DFT results

r2SCAN+rVV10 gives Cs₂MgGe₃Se₈ (P2₁2₁2₁) an E_coh of 3.50 eV/atom. PBE predicts that cubic GeTe has a clamped-ion dielectric permittivity ε(∞) of 76.3. In experiments on GeTe (R3m), the electronic permittivity is 35 (2e+20 carriers per cm³).